{"compound": "AgTaS3", "space_group": "Cmcm", "system": "(110) surface, 13.0 Å film", "method": "PBEsol", "work function [eV]": 5.31}
{"compound": "FeNiB2", "space_group": "Pmn21", "system": "(010) surface, 10.2 Å film", "method": "PBE", "remark": "doubtful", "work function [eV]": 4.31}
{"compound": "Sr2CuO2Br2 (100)", "space_group": "I4/mmm", "system": "6.0 Å film", "method": "PBE", "work function [eV]": 4.41}
{"compound": "ordered W0.6Mo0.4 (100)", "space_group": "C2/m", "system": "10.6 Å film", "method": "vdW-DF-cx", "work function [eV]": 4.30}
{"compound": "Ti3CN2 (010)", "space_group": "Immm", "system": "6.3 Å film", "method": "PBEsol", "work function [eV]": 3.21}
{"compound": "CuZnS2 (11-20)", "space_group": "P3m1", "system": "5.5 Å film", "method": "PBEsol", "work function [eV]": 5.77}
{"compound": "Ta2TiGe2Si4 (001)", "space_group": "C222", "system": "20.1 Å film", "method": "PBE", "work function [eV]": 4.18}
{"compound": "orthorhombic copper diselenide (100)", "system": "12.7 Å film", "method": "PBE+D3(BJ)", "work function [eV]": 5.02}